First-principles data

the reaction O3* → O2* + O* on Rh(111) precovered with 4.0 Cl per nm², 1.01 nm² cell; optB88-vdW//rev-vdW-DF2 (remark: the same calculation in rev-vdW-DF2 missed its lab check on clean surfaces' barriers; a stray imaginary mode, so a lower structure may lie near; any barrier to entering the layer is left out; no saddle was found on the path); apparent barrier along the proposed path, referenced to the gas-phase reactant: -2.49 eV
amorphous In-Ga-Zn-O (In:Ga:Zn = 2:3:1), O atom (bonded to 2 In and 1 Ga; to 1 In and 2 Ga without the defect; 3.99 Å from the defect) at an O vacancy (charge +2; the missing O was bonded to 2 In, 1 Ga and 1 Zn; nearest metals In at 2.1 Å, Ga at 2.2 Å, In at 2.3 Å, Zn at 2.6 Å and In at 3.2 Å); r2SCAN (remark: such values missed their lab check; a learned potential made the glass); ¹⁷O C_Q: 6.21 MHz; asymmetry parameter η of the electric field gradient tensor: 0.42
substitutional H at the Co site 0.9 Å below the Co/Si-terminated CoSi(100) surface, H sits at the side of the vacancy, whose formation is included; rev-vdW-DF2 (remark: this method missed its lab check on pure metals; the clean slab may be magnetic); substitution energy of H for Co, H from gaseous ½ H₂, Co returned to ferromagnetic solid Co: 1.04 eV
a-In-Ga-O (cation ratio In:Ga = 3:1), O atom (bonded to 3 In; 2.74 Å from the defect) at an O vacancy holding one H (charge +1; as H on metal; the missing O was bonded to 4 In; nearest metals In at 1.9 Å, In at 2.3 Å, In at 2.6 Å, In at 2.8 Å and In at 3.3 Å); LAK on r2SCAN geometries (remark: such values missed their lab check; a learned potential made the glass); ¹⁷O C_Q: 4.52 MHz
MgZnO₂ in space group Pmc2₁ doped to 2.6×10²¹ cm⁻³ with Al on the Mg sublattice (12.5% of sites), ordered alloy, periodic array of neutral dopants, at the undoped r2SCAN lattice, no spin-orbit coupling; HSE06 on r2SCAN geometries (remark: this method missed its lab check); calculated energy gap change of the dopant-free host with an equal number of excess electrons in a homogeneous neutralizing background: -0.304 eV; absorption-edge upshift ΔE (undoped host + jellium, same electron concentration n): 1.417 eV; m*_opt (undoped host + jellium, same electron concentration): 0.547 m₀; bare free-carrier plasmon energy of the impurity-free host with the same number of added electrons in jellium: 2.58 eV
clean Al(100) surface after addition of 18.9 Cl/nm², recoil ejection of AlCl2 from the surface, kick along the outward normal to the group AlCl2 as a whole, which has 2 Al-Cl bonds to the surface and whose Al lies 1.30 Å below the highest atom, 1.27 nm² cell at 0 K, one trajectory after a recoil of 2.353 eV; r2SCAN molecular dynamics (remark: may be off, as the trajectory didn't conserve energy well); polar ejection angle θ of AlCl₃ at the moment of escape: 45 deg; surface-parallel component of the AlCl₃ translational energy at escape: 0.09 eV; rovibrational kinetic energy of AlCl₃ as it clears the surface: 0.08 eV; slab kinetic energy as AlCl₃ clears the surface: 1.20 eV; maximum atomic displacement in the slab as the AlCl₃ clears the surface: 2.51 angstrom
one Ga atom on free-standing monolayer 1H-MoTe2 with two Te vacancies, one in each face and as close as they can be, where it lands; r2SCAN+rVV10 (remark: this method missed its lab check); perpendicular distance from the mid-plane of the sheet: 2.59 angstrom
a-In-Zn-O (cation ratio In:Zn = 1:3), O atom (bonded to 4 Zn; 3.47 Å from the defect) at an O vacancy (charge +2; the missing O was bonded to 4 Zn; nearest metals Zn at 1.8 Å, Zn at 1.9 Å, Zn at 2.0 Å, Zn at 2.1 Å and Zn at 3.0 Å); HSE06 on r2SCAN geometries (remark: such values missed their lab check; a learned potential made the glass); ¹⁷O C_Q: 2.83 MHz
amorphous In-Zn oxide (In:Zn = 1:5), Zn atom (bonded to 4 O; 2.03 Å from the defect) at an O vacancy (charge +2; the missing O was bonded to 2 In and 2 Zn; nearest metals Zn at 2.0 Å, In at 2.4 Å, Zn at 2.6 Å, In at 2.9 Å and Zn at 3.3 Å); r2SCAN (remark: not checked against measurements; a learned potential made the glass; without the cell's charged background, about 0.2 eV higher per unit of positive charge; with the core hole its sign may differ); Zn 1s BE shift (initial state only) vs. mean Zn BE of the defect-free film: 0.19 eV; defect-induced initial-state shift in the Zn 1s binding energy of the same atom: 0.34 eV
subsurface interstitial B under the Ru(10-11) surface, 1.5 B atoms/nm², most stable site up to 2.15 Å deep; RPBE on rescaled rev-vdW-DF2 geometries (remark: the same calculation in rev-vdW-DF2 missed its lab check on pure metals; a host atom moved far off its site); boron absorption energy (gas reference: BH₃ minus 3/2 H₂, negative for exothermic uptake): -0.63 eV; ΔE relative to on-surface B: 1.34 eV
Ga-site vacancy close to the interface of SiO₂ on the polar GaN faces, 3.9 Å into the GaN from interface 2, the N face, (000-1), of GaN against SiO2, at a site bonded to 4 N; HSE06 (remark: one site in one model; a metastable level; the defect moves or rebonds away from this site; this method missed its lab check); +1/0 trap level above the GaN valence band edge: 0.83 eV; energy from the +1/0 defect transition level up to the GaN CBM: 2.38 eV; (+1/0) charge transition level above the a-SiO₂ VBM: 1.90 eV; conduction band minimum of amorphous SiO₂ minus the (+1/0) charge transition level: 5.57 eV
protolysis reaction WBr₅(g) + CH₃CH(CH₃)OH(g) → W(CH₃CH(CH₃)O)Br₄(g) + HBr(g); ωB97X-D3(BJ); S(products) − S(reactants) at 298 K and 1 bar: -26.5 J/(mol K); vibrational zero-point term in Δ_rH: -11.2 kJ mol⁻¹
monoclinic ZrO2 in P21/c, F on O's site next to Y on Zr's site, in its lowest form at each charge; DD-r2SCAN (remark: the supercell may bias an open shell's anisotropy; not checked against measurements); lowest eigenvalue of the elastic dipole tensor in charge state +1, with the Fermi level at the VBM (positive for lattice expansion): 5.2 eV; intermediate principal component of the defect elastic dipole in charge state +1, Fermi energy at the valence-band maximum, positive for a defect that expands the host: 8.8 eV; maximum principal elastic dipole, charge +1, E_F − E_VBM = 0 (positive for expansion): 10.7 eV
5-atom Ni nanocluster on W(110) with O occupying threefold hollows in a (2×1) superstructure at 50% of a monolayer; r2SCAN+rVV10 (remark: this method missed its lab check; reactions weren't searched for, so a lower one may exist); energy difference E(surface bonds broken) − E(lowest intact form): -1.23 eV
diamond cubic elemental silicon, Ni–S defect pair (Niᵢ–S(Si)), charge 0, atom: S with 1 Ni at 2.17 Å and 3 Si at 2.22 to 2.37 Å, part of the defect; PBEsol ΔSCF on r2SCAN geometries (remark: such values missed their lab check, which had only other elements; one k-point can split like atoms by about 0.3 eV; less sure, as charge may have moved towards the hole); S 2p XPS chemical shift vs. S on the Si site (q = 0): -0.14 eV
hexagonal vanadium disilicide in P6₂22, freestanding 1.05-nm-thick (0001)-oriented thin film, 5 atomic layers, 300 K, current along [11-20]; r2SCAN (remark: not checked against measurements; magnetic here, unlike the bulk, perhaps spuriously); ballistic conductance per unit width G/W: 3.44 G₀/nm; ballistic Landauer conductance per cross-sectional area G/A: 0.253 ×10¹⁵ S/m²; per-area ballistic conductance ratio (G/A)/(G/A)_bulk: 0.621; conductivity normalised by its bulk value at the same constant τ: 0.729; relative contribution of the majority spin channel to the total ballistic conductance: 41 %
hydrogen-terminated germanium (110) with one Ge-H bond per top-layer atom, etch step (*Ge)(*GeH)2Ge• + SF4(g) → (*Ge)(*GeH)2GeF + SF3(g) (the dangling bond taking F from SF4), 1.36 nm² cell; transition-state theory on RPBE//r2SCAN+rVV10 (remark: r2SCAN+rVV10 missed its lab check on barriers; semilocal DFT tends to lower or remove radicals' barriers); log10 of the rate of passage through the TS in s⁻¹ per free site from the gas-phase reactant at 1 Torr and 25 °C: -10.6; log10 of the rate of passage through the TS in s⁻¹ per free site from the gas-phase reactant at 1 Torr and 250 °C: -5.3; log10 of the rate of passage through the TS in s⁻¹ per free site from the gas-phase reactant at 1 Torr and 600 °C: -2.2
beta-Ga2O3 in C2/m, As on Ga's site, charge +1, spin 1/2, on the Ga site with 4 O at a mean 1.84 Å, about Cs symmetry, nucleus: Ga with 6 O at 1.91 to 2.10 Å, 3.52 Å from the atom with the most spin, mean of 2 alike; DD-PBE0 on HSE06 geometries (remark: this charge is never the stable one; the isotropic part lacks core polarization); A_iso(⁶⁹Ga): 24.4 MHz; Ga-69 dipolar hyperfine constant A_dip (A∥ = A_iso + 2A_dip): 2.45 MHz
a-In-Zn-O (cation ratio In:Zn = 5:1), In atom (bonded to 5 O; 3.63 Å from the defect) at interstitial H (charge -1; as H on metal; nearest metals In at 1.8 Å, In at 1.9 Å, Zn at 2.2 Å, Zn at 3.5 Å and In at 3.5 Å); r2SCAN (remark: such values missed their lab check, which had only other elements; a learned potential made the glass; usually not the lowest form at this charge); QCC C_Q for In-115: 328 MHz; asymmetry parameter η of the electric field gradient tensor: 0.67
alpha-quartz GeO2 in P3121, Al on Ge's site next to P on Ge's site, charge +1, spin 1/2, about C1 symmetry, nucleus: P with 4 O at 1.52 to 1.55 Å, part of the defect, 4.12 Å from the atom with the most spin; DD-PBE0 on HSE06 geometries (remark: HSE06, which gave the structure, may spread the hole too far); spin-up minus spin-down electron count in the atom's Voronoi cell: 0.000 electrons
monoclinic Ni₃Sn₄ in C2/m, Ni3Sn4-type structure, axes b < c < a, β = 105°, in shear on (001) along [010], other stresses relaxed; PBEsol (remark: not checked against measurements); engineering shear strain at peak shear stress: 17.5 %
tetragonal MgZnSe₂ in P4̄m2, interstitial N atom (Nᵢ), an ordered alloy; DD-RSH-CAM (remark: a lower state may be missing; a charge may not be stable; this method missed its lab check); maximum stable charge state, q_max: 2 e
In₂O₃ with an amorphous structure, O atom (bonded to 3 In at 2.07 to 2.23 Å) (the lower in coupling of 2 such), defect-free, quenched sample 6; r2SCAN (remark: such values missed their lab check; a learned potential made the glass); ¹⁷O C_Q: 4.42 MHz; asymmetry parameter η of the electric field gradient tensor: 0.17
hafnium(IV) oxide, Hf primary knock-on atom (PKA), monoclinic baddeleyite structure, axes a < b < c, β = 99°, bonded to 7 O, 192-atom cell at 0 K, kicked along [-0.66 0.46 -1], 10° from pointing at a bonded neighbour, on a line that passes 0.4 Å from the O atom 2.2 Å ahead; r2SCAN molecular dynamics (remark: this method missed its lab check in oxides; from the kinematics of one head-on collision with a free atom); minimum incident H ion energy to transfer the threshold displacement energy (any surviving defect): 2640 eV; minimum incident He ion energy to transfer the threshold displacement energy (any surviving defect): 688 eV; minimum incident B ion energy to transfer the threshold displacement energy (any surviving defect): 274 eV; minimum incident F ion energy to transfer the threshold displacement energy (any surviving defect): 170 eV; minimum incident Ar ion energy to transfer the threshold displacement energy (any surviving defect): 98.7 eV; minimum incident As ion energy to transfer the threshold displacement energy (any surviving defect): 70.8 eV
zinc-blende GaP in F-43m, Si on P's site, charge 0, spin 1/2, about Cs symmetry, nucleus: P with 4 Ga at 2.36 to 2.37 Å, 3.88 Å from the atom with the most spin, mean of 2 alike; DD-PBE0 on HSE06 geometries (remark: probably depends on the cell's size; sensitive to the k-mesh); spin-up minus spin-down electron count in the atom's Voronoi cell: 0.045 electrons
hydroxyl-terminated wurtzite ZnO(0001) with bridging OH at a surface density of 5.6 nm⁻², surface O atom (bonded to Zn, and to Cl of the adsorbate; accepting an H bond from O; 0.7 Å above the adsorbate-free surface's top heavy atom) beside reacted Cl2 (split into Cl (on Zn) and Cl (on O and Zn)), coverage 0.92 per nm²; r2SCAN ΔSCF on r2SCAN+rVV10 geometries (remark: its lab check passed, but had no case like this; the slab has an unscreened polarization field; the slab's own field lowers the top's lines by roughly 0.2 eV against the substrate's; other products may be lower; less sure, as electrons probably drifted into a level that the hole pulls down); O 1s core-level binding energy (CLBE, from the surface's pre-adsorption vacuum level, aligned to one measured peak): 534.58 eV; O 1s chemical shift referenced to the substrate's own O 1s line: 1.31 eV
Si–O bond cleavage by H2O in the aluminum silicate cluster SiF₃-OAl(OH)₂(H₂O) in aqueous solution, 3 further explicit waters, in pure water, associative path; ωB97M-V/SMD//B3LYP-D4 (remark: this method missed its lab check; includes the metal's uptake of water; the metal may hold too few waters; forms with a further bridge, which can be much lower, were left out); electronic energy of the product complex relative to the isolated reactants: -72.7 kJ mol⁻¹
R3m-phase InGaZnO₄ doped on the Ga site at Se/(Se + Ga) = 11.1 at.% (1.4×10²¹ Se atoms/cm³), crystal with Ga and Zn in separate layers, periodic array of neutral dopants, at the undoped r2SCAN lattice, site symmetry m, no spin-orbit coupling; r2SCAN (remark: not checked against measurements; another form is close in energy, and other methods may prefer it); total moment μ_tot per dopant: 1 μ_B; Se magnetic moment: 0.42 μ_B; magnetic moment on the atoms neighboring Se: 0.28 μ_B
amorphous-phase Al₃O₃N, reaction Al-O + HBr → Al-Br + H-O of one molecule with one Al-O bond, at one 1.84 Å bond picked as typical, with the attacked Al bonded to 4 O and 1 N, and the leaving O to 3 Al at angles of 95° and 122° to the bond, in the product; r2SCAN+rVV10 (remark: a learned potential made the glass; other bonds change too; the attacked bond doesn't fully break); Bader charge on Al at the site of attack: 2.49 e; Bader charge of the leaving oxygen: -1.53 e; atoms-in-molecules (AIM) net charge of the molecule's bromine: -0.80 e; net atomic charge of the transferred H from Bader analysis: 0.64 e
4H-carborundum, complex of vanadium on the Si site and antisite C on the Si sublattice, 4H polytype, charge 0, spin 1/2, on the quasi-cubic site of Si and the quasi-cubic site of Si, about C1 symmetry, nucleus: C with 3 Si at 1.87 to 1.88 Å and 1 V at 1.99 Å, 1.99 Å from the atom with the most spin; r2SCAN on HSE06 geometries (remark: in a test radical the isotropic part was over 25% off the all-electron value); ¹³C isotropic hyperfine parameter a_iso: -15.9 MHz; dipolar part of the ¹³C hyperfine interaction, (A∥ − A_iso)/2: 1.09 MHz
gas-phase formation of WHBr₄ and SiHBrCl₂ from WBr₅ and SiH₂Cl₂ via ligand exchange; transition-state theory with Eckart tunneling on ωB97M-V//ωB97X-D3(BJ) (remark: not checked against measurements; strong spin-orbit coupling is left out); log10 of the per-collision reaction probability at 100 °C in the high-pressure limit: -13.8; log10 of the per-collision reaction probability at 200 °C in the high-pressure limit: -12.3; log10 of the per-collision reaction probability at 300 °C in the high-pressure limit: -11.2; log10 of the per-collision reaction probability at 400 °C in the high-pressure limit: -10.5
polar orthorhombic (Pca21) HfO2 with Ce on 6.25% of the cation sites, (001) film at +1% biaxial strain, one quasi-random Hf30Ce2O64 cell, lowest unconstrained path found for polarization reversal in 32 formula units; r2SCAN+rVV10; volume per cation site at the transition state: 34.36 Å³; calculated VBM–CBM gap (at the transition state): 2.40 eV